Simulation summary

compound, space group, system, method, remark, result
reactant complex (RC) for SiCl(CH3)3 + HOSiH2OSiH2OH → Si(CH3)3(OSiH2OSiH2OH) + HCl in the gas phase, -, singlet; second reactant: a molecular model of a pair of neighbouring silanols; surface modeled: silica, PW6B95-D3(BJ)//ωB97X-D3(BJ), not checked against measurements, enthalpy at 298 K relative to the separated reactants -28.0 kJ/mol
"Ta(NH3)Cl2* → TaCl2* + NH3* on TaN(10-11) (ε phase, N-term.)", -, -, harmonic transition-state theory on r²SCAN+rVV10//rev-vdW-DF2, "the same calculation in rev-vdW-DF2 missed its lab check on barriers; the barrier may be too low, as DFT didn't follow the whole path", "log10 of the forward rate constant in s⁻¹ (200 °C) 8.1; log10 of the forward rate constant in s⁻¹ (300 °C) 8.8; log10 of the forward rate constant in s⁻¹ (400 °C) 9.4; log10 of the backward rate constant in s⁻¹ (300 °C, per site at unit coverages) 4.0"
amorphous In-Zn oxide (In:Zn = 2:1), -, "O atom (neighbours In at 2.07 Å (which has 3 O), In at 2.09 Å (4 O), In at 2.20 Å (6 O); 2.14 Å from the defect) at an O vacancy (charge +1; the missing O was bonded to 2 In and 2 Zn; nearest metals In at 1.8 Å, Zn at 2.3 Å, Zn at 2.6 Å, In at 2.6 Å and Zn at 3.3 Å)", LAK on r²SCAN geometries, a learned potential made the glass; it may ionize in a larger cell; this form is never the stable one in HSE06, net s spin on the atom (in its PAW sphere) 0.008 electrons; net p spin on the atom (in its PAW sphere) 0.086 electrons
gas-phase dissociative electron attachment e⁻ + V(O)Me → VMe⁻ + O, -, -, ωB97M-V//ωB97X-D3(BJ), "not checked against measurements; unsure, as CCSD(T) disagrees", thermochemical threshold energy at 0 K 5.58 eV
bare Mo(110) surface, -, "reaction MoCl5 → MoCl4* + Cl* at a full inhibitor layer of butylphosphonic acid (bound by BuPO3H2 → PC4H10O3* + ½ H2; 5.9 per nm²), 1.54 nm² cell", optB88-vdW//r²SCAN+rVV10, "not checked against measurements; from a constrained structure, not a true saddle; the adsorbed precursor is ionized, so this holds only at about one per cell", activation barrier (from the adsorbed state) 8.14 eV
amorphous SiO2 with 4.1 OH/nm², -, "reaction O-H* + HfI4 → O-HfI3* + HI at a full inhibitor layer of butylphosphonic acid (bound by BuPO3H2 + OH* → PC4H10O3* + H2O; 3.4 per nm²), less one molecule per cell,, 1.45 nm² cell", optB88-vdW//r²SCAN+rVV10, not checked against measurements; one patch of a glass that a learned potential made; the separated products may be too high; the slab has a lower form, reaction energy (from the separated reactants to the separated products) -0.85 eV
monoclinic hafnium oxide, P2_1/c, "H interstitial (H_{i}), charge -1, C1 symmetry, local vibrational mode: the 2nd highest of 3", HSE06 at r²SCAN's lattice, -, harmonic wavenumber 1405 cm-1
decomposition of adsorbed SiClI3 to adsorbed SiClI2 and adsorbed I on silicon-terminated TiSi(210) (indexed with b < c < a), -, -, rev-vdW-DF2, not checked against measurements; an adsorbate has partly split, reaction energy (each species adsorbed separately) -0.82 eV